First-principles data

Crystal; Symmetry; Functional; Remark; Total magnetic moment per atom [Bohr magnetons per atom]
Ca2GaSbO6; P2_1/c; DFT-r2SCAN; -; 0.00
LiBaSn3; Pnma; DFT-r2SCAN; -; 0.00
Ca2Bi5Sb; P4/mmm; DFT-r2SCAN; -; 0.00
Rb2MgBr4; I4/mmm; r²SCAN+rVV10; -; 0.00
gamma-indium monoselenide; R3m; optB86b-vdW; -; 0.00
Ru2Ir7C; R3m; DFT-r2SCAN; -; 0.00
BaCdTe2; I4/mcm; r²SCAN+rVV10; -; 0.00
NaZr2TiN4; Cmmm; DFT-r2SCAN; -; 0.00
Eu2H3Cl; P-3m1; DFT-r2SCAN; the magnetic order is undecided; 2.33
BaZnSbF; P4/nmm; r²SCAN+rVV10; -; 0.00
PbHfO3 (lead hafnate); Pbam; DFT-r2SCAN; -; 0.00
Tl2PtAs2S6; P-3; rev-vdW-DF2; -; 0.00